crystal; space group; system; theory; remark; result
PdCs2H2 (001) surface; Pnnm, No. 58; 16.3 Å thick; r²SCAN+SOC; -; ionization potential (IP) 2.89 eV
IrBaSbO6 (11-20) surface; P312, No. 149; 5.3 Å thick; HSE06; doubtful: it includes the strain energy of another functional's geometry; surface energy 0.89 J m⁻²
CoRhHfSc (110) surface; F-43m, No. 216; 11.2 Å thick; PBEsol+DMFT; -; calculated VBM–CBM gap 0.00 eV
HgMg3S4; Pmn21, No. 31; silver dopant on a magnesium site (site 2 of 2), on 1 of 12 sublattice sites; LDA; -; "calculated widest gap in the density of states around EF 1.418 eV; calculated ε(lowest unoccupied) − ε(highest occupied) 0.069 eV"
TlNiGaF6; P312; neutral Li interstitial, 27-atom cell; PBEsol; -; "net spin magnetization integrated over the cell 5 Bohr magnetons; maximum local spin moment 1.450 Bohr magnetons"
VLiO2; I41/amd, No. 141; neutral lithium monovacancy, 32-atom cell, μi = μi(pure element); PBEsol; -; E_f 1.92 eV
Al4CuCoRu2; -; (110) film, ~8 Å thick, outermost Al replaced by Ir; PBEsol; -; "average nearest-neighbour interatomic distance 2.474 angstrom; thickness excluding van der Waals radii 6.969 angstrom; minimum distance d_min from a substitution site to any atom in the rest of the slab 2.412 angstrom"
SrIrZn2; R-3m; (10-10) surface, 9.9 Å film; LDA; doubtful: it includes the strain energy of another functional's geometry; surface energy 1.82 J m⁻²
GaBa2AsO; P-1, No. 2; neutral arsenic monovacancy, 30-atom cell, μi = μi(pure element); PBEsol; -; E_f 2.82 eV
Pt4S3Se4Te; P1; As substituting for S (site 2 of 3), 1 in 6; HSE06+D3(BJ); -; energy of substitution 0.17 eV
GaIn4As3Sb2 (11-20) surface; R3m, No. 160; 6.6 Å thick; HSE12+SOC; -; ionization potential (IP) 5.23 eV
cubic double perovskite TaGaSr2O6; -; phosphorus dopant on an oxygen site, on 1 of 18 sublattice sites; r²SCAN+rVV10; doubtful: the cell's symmetry or starting geometry may have kept it from a lower structure; "calculated widest gap in the density of states around EF 1.135 eV; calculated ε(lowest unoccupied) − ε(highest occupied) 0.234 eV"
Ag2LaMg (11-20) surface; P63/mmc, No. 194; 9.6 Å thick; WC; -; work function φ 2.96 eV
MoTaN; P4/nmm, No. 129; lead dopant on a tantalum site, on 1 of 8 sublattice sites; r2SCAN; -; energy of substitution 6.13 eV
Zr6SiSb2; P31m, No. 157; neutral silicon-on-antimony antisite, 27-atom cell, μi = μi(pure element); r²SCAN+SOC; doubtful: it includes the strain energy of another functional's geometry; E_f 0.16 eV
AuY2P2O (110) surface; C2/m, No. 12; 7.7 Å thick; SG4; -; ionization potential (IP) 3.36 eV